DFT results

the reaction SiH4* → SiH3* + H* on Mo(110) precovered with 8.0 O per nm², 1.12 nm² cell
functional: optB88-vdW//rev-vdW-DF2
remark: the same calculation in rev-vdW-DF2 missed its lab check on clean surfaces' barriers; the layer rearranges into a higher form than its reference, and a lower one may exist; an adsorbed state may be short-lived; it may split as it lands; the top lies below the separated reactants or products
intrinsic activation energy of the surface step, from the adsorbed reactant: 0.02 eV